Computed values

[PET-OMat-S (machine-learned potential)] purple plague (AuAl2) in Fm-3m, Na substituting for Al, 1 in 32: energy of substitution = 0.99 eV
[DFT-LDA] chalcopyrite AlAgTe₂, tin at the tellurium position, sublattice concentration 1/16 (remark: doubtful: it includes the strain energy of another functional's geometry): energy of substitution = 2.01 eV
[N12] Ga₅N₄As in R3m, carbon at the nitrogen position (site 2 of 4), sublattice concentration 1/16 (remark: doubtful: it includes the strain energy of another functional's geometry): energy of substitution = 1.03 eV
[r2SCAN meta-GGA] Ir₄Zr₃ in R3̄, zinc at the iridium position (14-fold site), sublattice concentration 1/16: energy of substitution = 0.07 eV